[r2SCAN+rVV10] anatase polymorph of TiO2 with 1 La and 1 P incorporated substitutionally at Ti sites for every 16 formula units, minimum-energy configuration among those examined, symmetry P1, at zero applied stress (remark: not checked against measurements): average Ti–ligand bond length = 1.936 Å, Ti effective coordination number = 5.6, average La–ligand bond length = 2.309 Å, La effective coordination number = 5.4, average P–ligand bond length = 1.549 Å, P effective coordination number = 4